r2SCAN meta-GGA predicts that cubic antiperovskite Mn3AgN has a bulk modulus of 132 GPa. r2SCAN meta-GGA gives TmHf3O3N3 [I213, No. 199] a bulk modulus of 212 GPa. r2SCAN meta-GGA gives YFeCoB2 [I-4m2, No. 119] a bulk modulus of 148 GPa. DFT (PBEsol) predicts that ScTi9Te12 [C2/m, No. 12] has a bulk modulus of 71 GPa. r2SCAN meta-GGA gives HfMn7Co16Si8 [Fm-3m] a bulk modulus of 231 GPa. r2SCAN+U gives Sr2FeOsO6 [I4/m] a bulk modulus of 175 GPa. r2SCAN meta-GGA predicts that Co2NbIn [Fm-3m, No. 225] has a bulk modulus of 182 GPa. r2SCAN+U predicts that LiFe5O8 [P4332] has a bulk modulus of 173 GPa. r2SCAN meta-GGA predicts that Ca5Fe2(CO3)8 [P1, No. 1] has a bulk modulus of 60 GPa. r2SCAN meta-GGA predicts that Na4RuO4 [I4/m] has a bulk modulus of 54 GPa. r2SCAN meta-GGA gives B1 hafnium nitride a bulk modulus of 284 GPa. As measured, it has a bulk modulus of 306 GPa (rock salt, from single-crystal elastic constants). r2SCAN meta-GGA predicts that MgB4N4 [P-3m1, No. 164] has a bulk modulus of 301 GPa. r2SCAN meta-GGA predicts that ZrNb3Mn8 [Cm, No. 8] has a bulk modulus of 100 GPa. DFT (PBEsol) gives Ba3NiPd5 [Imm2, No. 44] a bulk modulus of 89 GPa. r2SCAN meta-GGA gives K3CS3Cl [R-3c] a bulk modulus of 17 GPa. r2SCAN+U predicts that MnSi2B2O8 [P321, No. 150] has a bulk modulus of 147 GPa.